{"compound": "Sn2SiO4", "space_group": "P2", "method": "r2SCAN+rVV10", "net magnetic moment [μB/atom]": 0.0}
{"compound": "RbKAuBi", "space_group": "Pnma, No. 62", "method": "r2SCAN+rVV10", "net magnetic moment [μB/atom]": 0.0}
{"compound": "Ti2O3(TeO3)", "space_group": "P2_1, No. 4", "method": "r2SCAN+rVV10", "net magnetic moment [μB/atom]": 0.0}
{"compound": "Li2FeN2", "space_group": "Ibam, No. 72", "method": "DFT (PBEsol)", "net magnetic moment [μB/atom]": 0.0}